Calculated properties

According to GGA-PBEsol, an oxygen atom occupying a carbon lattice site (O(C)) (next to 3 Hf and 3 W) in Hf2WTiC4 (R3m, no. 160) (substituted fraction x = 1/16) has a density of states within about 0.4 eV of the Fermi level of 0.214 states/eV per atom.
According to rev-vdW-DF2, a silicon atom occupying an arsenic lattice site (Si(As)) in Al4N2PAs (P3m1, no. 156) (substituted fraction x = 1/4) has a density of states within about 0.4 eV of the Fermi level of 0.083 states/eV per atom.
At the HSE06+D3(BJ) level, Ta2W2SSe7 (P3m1) shows a density of states within about 0.4 eV of the Fermi level of 0.296 states/eV per atom.
According to HISS, Sc5CNCl7 (P1, no. 1) (two dopants in close proximity) has a density of states within about 0.4 eV of the Fermi level of 0.115 states/eV per atom.
According to DFT-LDA, a lithium atom occupying a nickel lattice site (Li(Ni)) in Ca2NiAgC (P4/mmm, no. 123) (doped with 25% lithium) has a density of states within about 0.4 eV of the Fermi level of 0.417 states/eV per atom.
According to TASK, a molybdenum atom occupying a tungsten lattice site (Mo(W)) in VW2CN2 (P-6m2, no. 187) (substituted fraction x = 1/8) has a density of states within about 0.4 eV of the Fermi level of 0.342 states/eV per atom.
According to HSE06 hybrid DFT, Re substituting for Si in TaSi2 (P3112) (1 in 18) has a density of states within about 0.4 eV of the Fermi level of 0.283 states/eV per atom.
At the HSE06 hybrid DFT level, neutral titanium on the tungsten site (Ti(W)) in Ti2WTa2C5 (R3m, no. 160) (periodic cell with 40 atoms) shows a density of states within about 0.4 eV of the Fermi level of 0.204 states/eV per atom.
According to BLYP, Ti4Fe2Ir4Pd2Zn3Ga (Fmm2, no. 42) has a density of states within about 0.4 eV of the Fermi level of 0.373 states/eV per atom.
At the r2SCAN meta-GGA level, a neutral chromium vacancy (V(Cr)) in NbCr (Pm-3m, no. 221) (periodic cell with 32 atoms) shows a density of states within about 0.4 eV of the Fermi level of 1.048 states/eV per atom.
At the WC level, C substituting for N (site 2 of 2) in Ti4ZnN3 (P63/mmc) (16.7% C) shows a density of states within about 0.4 eV of the Fermi level of 0.508 states/eV per atom.
According to r2SCAN meta-GGA, TaNb5In2 (I4/mmm, no. 139) has a density of states within about 0.4 eV of the Fermi level of 0.606 states/eV per atom, a shear modulus (Hill average) of 64.39 GPa, a Young's modulus (Hill average) of 169.4 GPa, an energy of mixing from Ta3In and Nb3In in the P4/mmm structure of -6.636 meV/atom, a Poisson's ratio (Hill average) of 0.315 and a longitudinal speed of sound in a polycrystal of 4.974 km/s.
At the GGA-PBEsol level, a neutral hafnium vacancy (V(Hf)) (site 1 of 2) in Hf2CSn (R3m, no. 160) (periodic cell with 28 atoms) shows a density of states within about 0.4 eV of the Fermi level of 0.341 states/eV per atom.
According to r2SCAN+D3(BJ), a neutral sulfur vacancy (V(S)) (site 3 of 3) in Mo3ReS6Te2 (Pmm2, no. 25) (periodic cell with 24 atoms) has a density of states within about 0.4 eV of the Fermi level of 0.324 states/eV per atom.
According to OFR2, a neutral oxygen vacancy (V(O)) in Sr3AlO (Pm-3m, no. 221) (periodic cell with 40 atoms) has a density of states within about 0.4 eV of the Fermi level of 0.723 states/eV per atom.
At the r2SCAN meta-GGA level, a neutral Al-on-Pd antisite in BaSrPdAl (R3m) (28-atom cell) shows a density of states within about 0.4 eV of the Fermi level of 0.852 states/eV per atom.
According to DFT-LDA, In3S4 (C2/m, no. 12) has a density of states within about 0.4 eV of the Fermi level of 0.183 states/eV per atom.
At the HSE06 hybrid DFT level, a neutral vanadium vacancy (Vac(V)) in Ti3VC2N2 (P4/mmm, no. 123) (periodic cell with 32 atoms) shows a density of states within about 0.4 eV of the Fermi level of 0.281 states/eV per atom.
At the r2SCAN meta-GGA level, a gallium atom occupying a nickel lattice site (Ga(Ni)) in Co2Pd3Ni (Cm, no. 8) (substituted fraction x = 1/6) shows a density of states within about 0.4 eV of the Fermi level of 0.840 states/eV per atom, a spin polarisation near the Fermi level of -63.92 %, a net spin moment of the cell of 32.77 μB and a largest spin moment on one atom of 2.177 μB.
According to r2SCAN+SOC, a neutral Al vacancy in Pt5Al (P4/mmm) (54-atom cell) has a density of states within about 0.4 eV of the Fermi level of 0.927 states/eV per atom.
At the HSE12 level, Al4NPAs2 (Pmm2, no. 25) shows a density of states within about 0.4 eV of the Fermi level of 0.005 states/eV per atom.
According to r2SCAN+rVV10, NbCo (Pmma, no. 51) has a density of states within about 0.4 eV of the Fermi level of 0.998 states/eV per atom.
According to TPSS, Si substituting for Ga (next to 4 N) in Ga3AlN3As (Cm) (16.7% Si) has a density of states within about 0.4 eV of the Fermi level of 0.083 states/eV per atom.
According to HSE06 hybrid DFT, neutral gold on the palladium site (Au(Pd)) in Pd2AuZn3 (P4/mmm, no. 123) (periodic cell with 24 atoms) has a density of states within about 0.4 eV of the Fermi level of 0.259 states/eV per atom.